When the recoil ejection of SiH3 from the surface of Si(110) with one H on every top Si atom and 3.2 per nm² of further H added (kick along the outward normal to the group SiH3 as a whole, which has 1 Si-Si bond to the surface and whose Si lies 0.91 Å below the highest atom, 1.25 nm² cell at 0 K) is calculated with DFT-r2SCAN (remark: Bader's method divides the host's own bonds unreliably), the net Bader charge of the kicked silicon atom prior to recoil is 1.93 e and the mean Bader charge on the bonded Si neighbors before the kick is 0.00 e.